{"formula": "tetragonal Pb2SnSe3", "sg": "I4/mmm, tetragonal", "case": "(100) facet, film 4.3 angstroms in thickness", "xc": "DFT (r2SCAN)", "average nearest-neighbor distance [Å]": 2.822, "geometric slab thickness excluding atomic radii [Å]": 1.902, "min. internuclear distance [Å]": 2.790}
{"formula": "Ga3AlAs4", "sg": "P3m1", "case": "(11-20) surface, 4.0 Å film", "xc": "DFT (r2SCAN)", "average nearest-neighbor distance [Å]": 2.389, "geometric slab thickness excluding atomic radii [Å]": 2.428, "min. internuclear distance [Å]": 2.385}